Simulation summary

Nb4FeSi (P4/mcc), (101) surface, ending in 2 Nb over FeSi
functional: r2SCAN
magnetic moment within the atomic spheres of the uppermost Fe atoms: 2.55 μ_B

CrO(PO4) (P4/n)
functional: r²SCAN+U+rVV10
closest P–O contact distance: 1.53 Å
closest Cr–O contact distance: 1.54 Å